Computed values

Crystal  Space group  Case  Method  Remark  Ionization potential [eV]
Mg$_{2}$Pb$_{2}$SnS$_{5}$  R3m  (11$\bar{2}$0) slab, d$_{slab}$ = 3.9 Å  DFT (r2SCAN)  -  5.33
CaAgF3  R3c  (11-20) surface, 8.9 Å film  HISS  -  7.72
Al$_{6}$PAs$_{5}$  Cm  (010) slab, d$_{slab}$ = 6.0 Å  DFT-PBEsol  -  5.45
KLiZnTe$_{2}$  C2/m  (110) slab, d$_{slab}$ = 8.3 Å  DFT-PBEsol  -  4.62
KGaSe2  C2/c  (001) surface, 10.7 Å film  optB88-vdW  -  5.24
BeGeN$_{2}$  I$\bar{4}$2d  (110) slab, d$_{slab}$ = 5.9 Å  DFT-PBEsol  -  6.04
cobalt sesquiselenide  R$\bar{3}$c  (0001) slab, d$_{slab}$ = 10.3 Å  hybrid DFT (HSE06)  -  4.83
Hg3ZnS4  Cm  (010) surface, 4.0 Å film  HISS+SOC  -  6.54
BaCdOS  P63mc  (11-20) surface, 10.4 Å film  hybrid DFT (HSE06)  -  5.24
In$_{5}$Ga$_{3}$Te$_{4}$Se$_{4}$  Cm  nanosheet, 1-layer-thick film  rVV10  doubtful  5.35
InGa4P5  R3m  (11-20) surface, 3.9 Å film  DFT-PBEsol  -  5.57
lithium niobite  R3m  (11$\bar{2}$0) slab, d$_{slab}$ = 5.8 Å  HISS+SOC  -  3.33
barium zincate  Pna2$_{1}$  (100) slab, d$_{slab}$ = 12.6 Å  GAM  -  2.88
HgZn$_{2}$S$_{2}$Se  R3m  (11$\bar{2}$0) slab, d$_{slab}$ = 5.9 Å  vdW-DF3-opt1  -  6.03
W$_{2}$S$_{3}$Te  -  tungsten-site vanadium (next to 5 S and 1 Te) in a sheet, 1 out of 12  hybrid DFT (HSE06)  doubtful  5.98
Sc3InGaN5  Imm2  (010) surface, 9.0 Å film  hybrid DFT (HSE06)  -  4.54
KBiO$_{2}$  C2/c  (100) slab, d$_{slab}$ = 15.9 Å  DFT (r2SCAN)  -  5.45
BeCd$_{2}$SeTe$_{2}$  Imm2  (010) slab, d$_{slab}$ = 8.5 Å  hybrid DFT (HSE06)  -  5.51
CdHgTe2  I-42d  (110) surface, 11.5 Å film  EV93  -  4.78
Pb$_{2}$SO$_{4}$F$_{2}$  C2/c  (001) slab, d$_{slab}$ = 12.3 Å  DFT-PBEsol  -  5.82
YAgS2  P-421m  (001) surface, 8.2 Å film  HISS  -  6.51
vanadium diselenide  -  nanosheet  hybrid DFT (HSE06)  -  6.13
Ga$_{4}$NP$_{2}$As  Cm  (010) slab, d$_{slab}$ = 3.7 Å  HSE12  -  6.37
RbScO$_{2}$  -  (110)-oriented film, about 10 Å thick, orientation given in the ordered crystal's axes, with cesium in place of the outermost rubidium  DFT (r2SCAN)  -  4.17